Computed values

r2SCAN gives B solute atom at the Σ9 (221) symmetric tilt grain boundary about the [11̄0] axis in body-centred cubic Mo (most stable interstitial site, solute coverage of 1 atom per 0.89 nm²) (remark: this method missed its lab check) a segregation energy with respect to the interstitial solute in bulk Mo (negative if bound) of -2.95 eV. r2SCAN predicts that boron segregated at the Mo(110)∥TiN(001) coincidence interface (solute coverage 1 atom per 0.84 nm², 12:10 coincidence cell, 26.2° rotation, TiN strained -1.9% and -4.1%) (remark: not checked against measurements; an idealized interface, with no sites tried inside the TiN) has an energy change on moving the solute from an interstitial site in bulk Mo to the most stable segregation site of -4.03 eV.